Calculated properties

PBEsol predicts that the (010) surface of GeSiN2O [Cc] (8.5 Å film) has an electron affinity χ of 4.35 eV. PBEsol gives a NaBi₂NbO₆(010) slab [#14] (12.1 Å slab) an electron affinity χ of 3.29 eV. r2SCAN predicts that an InB₂P₂As(112̄0) slab [#156] (3.5 Å slab) has an electron affinity χ of 4.12 eV. r2SCAN predicts that the (110) surface of LiCl [F-43m] (3.8 Å film) has an electron affinity χ of 1.36 eV. optB86b-vdW gives a Sr₂HgAsSb(100) slab [#36] (9.2 Å slab) an electron affinity χ of 3.39 eV. HSE06 gives the (010) surface of Hg3S2Se [Cmc21] (7.3 Å film) an electron affinity χ of 4.53 eV. PBEsol gives the (100) surface of BiSO [I4/mmm] (7.8 Å film) an electron affinity χ of 3.79 eV. LDA gives a KAg₂PSe₄(100) slab [#121] (13.7 Å slab) an electron affinity χ of 4.15 eV. HISS predicts that the (010) surface of CsZnInP2 [C2/m] (6.2 Å film) has an electron affinity χ of 3.42 eV. r²SCAN+rVV10 gives a Cs₆AlSb₃(010) slab [#11] (6.4 Å slab) an electron affinity χ of 1.39 eV. HSEsol predicts that a L-Mg₂NF(110) slab (8.9 Å slab) has an electron affinity χ of 2.75 eV. HSEsol gives a LaPTe(010) slab [#62] (4.0 Å slab) an electron affinity χ of 4.41 eV. r²SCAN+D3(BJ) predicts that an isolated sheet of Bi₃Sb₃S₄Te₅ [#1] (1L) (remark: doubtful) has an electron affinity χ of 4.20 eV. HSE06 predicts that a stannite-type CuZn₂InS₄(100) slab (13.6 Å slab) has an electron affinity χ of 3.41 eV. HISS gives a V₃PO₇(112̄0) slab [#160] (12.0 Å slab) an electron affinity χ of 2.86 eV. HSE06 predicts that a ZrMoO₄(100) slab [#65] (13.4 Å slab) (remark: doubtful) has an electron affinity χ of 4.86 eV. MS0 gives a Rb₂TeSe₂(110) slab [#36] (6.3 Å slab) an electron affinity χ of 1.92 eV. HSE12 gives a BaHfWN₄(100) slab [#11] (10.8 Å slab) an electron affinity χ of 2.88 eV. rVV10 gives an isolated sheet of WMoTe₄ [#35] (3L) an electron affinity χ of 3.96 eV. r²SCAN+D3(BJ) predicts that an isolated sheet of W₃Mo₂S₅Se₅ [#8] (1L) (remark: doubtful) has an electron affinity χ of 3.88 eV. r2SCAN predicts that an YHOSe(010) slab [#11] (5.9 Å slab) has an electron affinity χ of 2.23 eV. PBEsol predicts that a HfPdSi(010) slab [#11] (3.9 Å slab) has an electron affinity χ of 4.39 eV. r2SCAN predicts that Ti on the In site in a sheet of InSbSe₃ (1 of 4 replaced) (remark: doubtful) has an electron affinity χ of 4.92 eV. HSE06 predicts that the (100) surface of La2NBi [P4/nmm] (11.9 Å film) has an electron affinity χ of 2.77 eV.